W3MoS4Se4 (space group Pm) by r²SCANh => theoretical widest band gap in the vicinity of the Fermi level 1.333 eV, theoretical gap between the highest occupied and lowest unoccupied levels 1.333 eV
monoclinic Mn2AlAs (100) surface (space group No. 4), 14.1 Å film by PBE => mean nearest-neighbour (NN) spacing 2.418 Å, film thickness measured between the outermost atomic centers 13.40 Å, smallest interatomic separation 2.351 Å
orthorhombic sodium hyperoxide (space group No. 58) by revPBE (remark: doubtful: it includes the strain energy of another functional's geometry) => enthalpy of formation -0.6 eV/atom [lab value: NaO2 (Fm-3m): formation enthalpy = -61.9 kcal/mol (single crystal, 298 K)]
rhombohedral FePtSi4 (space group No. 166), neutral Si vacancy (3-fold site), 24-atom cell by PBEsol => avg. 1NN radial relaxation around the defect (+ outward, − inward) -0.035 Å, max. displacement of host atoms 0.120 Å
rock-salt cadmium monosulfide (space group No. 225), substitutional P impurity at the S site, 1 in 16 by PET-OMat-S (machine-learned potential) => substitutional energy 1.9 eV
Si3Ge2Sn (space group P3m1) by PET-OMAD-S (machine-learned potential) => compression modulus 68 GPa
rhombohedral NaInF4 (11-20) surface (space group No. 166), 3.9 Å film by PBE => E_vac − E_CBM 3.7 eV
monoclinic Ga3AlAsN3 (space group No. 6) by PBE (remark: doubtful: it includes the strain energy of another functional's geometry) => enthalpy of formation -0.4 eV/atom